Calculated properties

1. AlCoBe2Lu2O8 (P21/c, no. 14): r2SCAN elastic shear modulus 94 GPa, Young's modulus 243 GPa
2. AlCs5O4 (P21/c, no. 14), temperature: 300: Boltzmann equation in PET-MAD, on a structure that the potential relaxed and DFT didn't average lattice thermal conductivity at 300 K from the Boltzmann transport equation with a machine-learned potential 0.42 W/m-K, maximum directional lattice thermal conductivity κ_lat at T = 300 K (BTE with MLIP force constants) 0.45 W/m-K, Boltzmann-transport lattice thermal conductivity κl along the poorest-conducting direction at 300 K from a machine-learned force field 0.37 W/m-K, lattice thermal conductivity anisotropy ratio κ_max/κ_min at 300 K (BTE, machine-learned potential) 1.20, mean phonon thermal conductivity κph at 300 K for isotopically pure material (Boltzmann transport, machine-learned force field) 0.42 W/m-K, MLIP-predicted mean relative line width of the phonon modes at 300 K from the Peierls-Boltzmann equation 6.75 %
3. Cd2AsI (I-42d, no. 122): r2SCAN ρ_calc 5.20 g cm⁻³, E_coh per atom 1.96 eV atom⁻¹
4. Rb4B6Sb11 (F23, no. 196): HSE06 theoretical VBM–CBM gap 1.03 eV
5. KSiH3 (P21/m, no. 11): r2SCAN ρ_calc 1.45 g cm⁻³, formation energy ΔEcp relative to the most competing phases 42 meV atom⁻¹, E_coh per atom 2.69 eV atom⁻¹
6. Ta2FeO6 (P42/mnm, no. 136): r²SCAN+U bulk modulus 206 GPa
7. stannite Ag2ZnSiSe4 (I-42m), temperature: 300: Boltzmann equation in r²SCAN average lattice thermal conductivity at 300 K from the Boltzmann transport equation with r2SCAN 0.83 W/m-K, lowest directional κL at 300 K (r2SCAN, phonon BTE) 0.61 W/m-K, anisotropy factor κ_lat(max)/κ_lat(min) at T = 300 K from the BTE with the r2SCAN meta-GGA 1.53, average relative linewidth ⟨Γ/ω⟩ at 300 K from the r2SCAN phonon Boltzmann equation 6.25 %, fractional contribution of intermode tunnelling to κph at T = 300 K from the phonon Boltzmann equation in r2SCAN 19.92 %
8. CaCs2Te2 (Cmc21, no. 36): HSE06 theoretical smallest direct gap 3.02 eV
9. CdCa3O4 (R-3m, no. 166): r2SCAN εs 14.6
10. In2SnTe3 (I4/mmm): r²SCAN+rVV10 ρ_calc 6.62 g cm⁻³, formation energy ΔEcp relative to the most competing phases 44 meV atom⁻¹, E_coh per atom 3.03 eV atom⁻¹, electronic density of states at the Fermi level N(EF) 0.35 per eV per atom
11. ZnTe (F-43m, no. 216), gap: own, wavelength: 248, period: 100, width: 30, height: 150: r²SCAN with the gap of VASP's r²SCAN, with independent particles film refractive index at 248 nm 3.02, k (film, λ = 248 nm) 3.01
12. Nb4BaLi2O8 (P21/m, no. 11): r²SCAN+rVV10 theoretical VBM–CBM gap 1.01 eV